First-principles data

Formula, Space group, Functional, Result
tetragonal Mg2AgIn, #123, r2SCAN meta-GGA, avg. Bader vol. (Mg) 6.9 Å^3; avg. Bader vol. (Ag) 32.3 Å^3; avg. Bader vol. (In) 35.3 Å^3
monoclinic C12H12CdN10O2, #14, r2SCAN+rVV10, E_above_hull 224 meV per atom; cohesive energy (E_coh) 4.84 eV atom⁻¹; density 2.07 g cm⁻³
rhombohedral Ca3FeRhO6, #167, r2SCAN+U, largest spin magnetic moment in an atom-centered sphere 3.94 Bohr magnetons
orthorhombic La11Ag9Au4, #65, r2SCAN meta-GGA, NN La–Au separation 3.08 angstrom; nearest-neighbour spacing d(Ag–Ag) 3.09 angstrom; NN Ag–Au separation 3.12 angstrom; NN La–Ag separation 3.25 angstrom